DFT results

Q: What does LAK on r2SCAN geometries give for an O atom (bonded to 1 Ga and 2 Zn at 1.82 to 1.97 Å) in low-density amorphous InGaZnO4 (5.24 g/cm³) (defect-free quenched configuration #7) (remark: such values missed their lab check; a learned potential made the glass)?
A: The ¹⁷O quadrupole coupling C_Q (eQV_zz/h) is 4.40 MHz.

Task: estimate the PBE0-D3(BJ)//ωB97X-D3(BJ) result for the gas-phase dissociative electron attachment e⁻ + NiCpH → NiCp⁻ + H (remark: not checked against measurements; a ground state's spin is unsure).
Answer: thermochemical onset at 0 K 2.05 eV

Q: What does B3LYP-D4/C-PCM give for the second intermediate in the aqueous cleavage of the Si-Si bond of SiH(OH)-Si on an edge of a ten-atom cage cut from silicon and capped with H, as on a (100) face (a cluster model of silicon) by HF2⁻ (3 further explicit waters, etchant at 1 mol/L, associative path; at this point: with the bond broken and a new group on the center)?
A: The Si–Si distance to the leaving group is 4.237 Å, the interatomic distance between Si and F in the new bond is 1.638 Å and the ∠(new bond, bond to LG) is 107 deg.

Task: estimate the r2SCAN+rVV10 result for one He atom in GeS2 with an amorphous structure (site of lowest insertion energy in one supercell, nearest atom of the unperturbed glass 3.29 Å from its center, tightest contact He–S 3.29 Å, thermal motion neglected) (remark: a learned potential made the glass).
Answer: rigid-host harmonic ω_max of the guest 120 cm⁻¹ and 2nd highest harmonic eigenfrequency of the guest with the glass immobilised 70 cm⁻¹

Task: estimate the RPBE result for cubic Al (Fm-3m) (under uniaxial compression along [110], all other stress components relaxed).
Answer: true stress in compression at 0.8% strain 0.69 GPa, true stress in compression at 2% strain 1.87 GPa, true stress in compression at 4% strain 4.19 GPa, true stress in compression at 6% strain 7.32 GPa, true stress in compression at 8% strain 11.3 GPa and true stress in compression at 10% strain 16.3 GPa

Q: What does DD-PBE0 on r2SCAN geometries give for gallium interstitial in amorphous Si3N4 (q = +3 e, Fermi level in mid-gap, arithmetic mean over the global-minimum sites of the cells) (remark: not checked against measurements; a learned potential made the glass; the guest binds to a flaw of the glass in some cells)?
A: The solution energy (atomic Ga reference) is -0.13 eV.

Q: What does ωB97M-V//ωB97X-D3(BJ) give for the gas-phase dissociative electron attachment e⁻ + ZnF(acac) → ZnF⁻ + acac (acac: acetylacetonato) (remark: not checked against measurements)?
A: The thermochemical onset at 0 K is 2.10 eV.

Q: What does r2SCAN + Boltzmann transport with a constant mean free path give for SrNiSi3 (I4mm) (r2SCAN structure) (remark: this method missed its lab check; the bands' parts of the mean Hall coefficient nearly cancel, so unequal scattering could change even its sign)?
A: The ordinary Hall coefficient R0 at 295 K in a weak field parallel to a (negative for electron-like carriers) is 0.585 ×10⁻¹⁰ m³/C, the RH (ordinary, B → 0, B ∥ c, T = 295 K, negative if electron-like) is 2.19 ×10⁻¹⁰ m³/C and the 295 K ordinary Hall coeff. (low field, avg. over directions, − for electrons, + for holes) is 1.12 ×10⁻¹⁰ m³/C.

Task: estimate the ωB97X-D3(BJ) result for the product complex of the gas-phase ligand exchange Ir(acac)(CO)2 + SiH2Cl2 → IrCl(CO)2 + SiH2ClOC(CH3)(CHC(CH3)(O)) (singlet; acac: acetylacetonate).
Answer: entropy relative to the separated reactants at 298 K and 1 bar -165.0 J/(mol K), bond length d_Ir–Cl of the additional bond between the two reacting species 2.42 Å, Mayer bond order (MBO) of the additional Ir–Cl bond linking the reactants 0.45 and total Hirshfeld charge of the reactant 1 fragment 0.16 e

Task: estimate the r2SCAN+rVV10 result for an isolated slab with 5 metal-atom layers built from bulk P21/c HfO2 in the (111) orientation (after adsorption of 4 HF per 49 Å² on each of the two surfaces) (remark: not checked against measurements; sensitive to the arrangement of H).
Answer: magnitude of the vacuum potential step across the slab 0.00 eV and ΔIP vs. bare film (bulk VBM reference, mean of both surfaces) 0.48 eV

Q: What does r2SCAN+rVV10//rev-vdW-DF2 give for PH* + * → H* + P* on Si-terminated tetragonal MoSi2(112), with * a surface site (remark: the same calculation in rev-vdW-DF2 missed its lab check; the surface itself rearranges; the barrier may be too low, as DFT didn't follow the whole path)?
A: The intrinsic activation energy of the surface step, from the adsorbed reactant is 0.18 eV.

Task: estimate the DFT (PBEsol) result for wz-AlN ((0001) film, equibiaxial strain +3% (tensile positive)) (remark: not checked against measurements).
Answer: ε⊥^S (static, E ⊥ c) 8.83 and static dielectric constant along c at fixed strain 10.56

Q: What does DFT (r2SCAN) give for an In atom (bonded to 6 O; 3.69 Å from the defect) at an O vacancy holding one H (charge -1; as H on metal; the missing O was bonded to 4 In; nearest metals In at 1.7 Å, In at 1.9 Å, In at 2.2 Å, In at 3.1 Å and In at 3.7 Å) in amorphous In-Ga-Zn oxide (In:Ga:Zn = 10:1:1) (remark: not checked against measurements; a learned potential made the glass; it may ionize in a larger cell; metals trap two of the electrons, and in HSE06 such forms are almost never as stable as charge +1; without the cell's charged background, about 0.2 eV higher per unit of positive charge; with the core hole its sign may differ)?
A: The initial-state contribution to the In 1s binding energy shift from the average over In atoms in the defect-free film is 0.21 eV and the defect-induced initial-state shift in the In 1s binding energy of the same atom is 0.03 eV.

Task: estimate the B2GP-PLYP-D3(BJ)//ωB97X-D3(BJ) result for the vapor-phase elimination of atomic I from MoI3 to give MoI2 (remark: not checked against measurements).
Answer: ΔE_diss(0 K) 2.79 eV

Q: What does collision-limit rate theory on PBE0-D3(BJ)//ωB97X-D3(BJ) give for the protonolysis reaction CuCl(g) + CH3OH(g) → Cu(CH3O)(g) + HCl(g) (remark: the same calculation in ωB97M-V missed its lab check on rates; no saddle was found, and the real rate may be far lower; the pair may be trapped as a complex)?
A: The upper bound on log10 k_HPL at 100 °C (k in cm³/molecule/s) is -27.8, the upper bound on log10 k_HPL at 200 °C (k in cm³/molecule/s) is -23.8, the upper bound on log10 k_HPL at 300 °C (k in cm³/molecule/s) is -21.3 and the upper bound on log10 k_HPL at 400 °C (k in cm³/molecule/s) is -19.4.

Q: What does rev-vdW-DF2 give for SiCl3* dissociation to SiCl2* + Cl* on the CoSi2(110) surface exposing both Co and Si (remark: not checked against measurements)?
A: The reaction energy at infinite separation of the adsorbed species is -0.01 eV.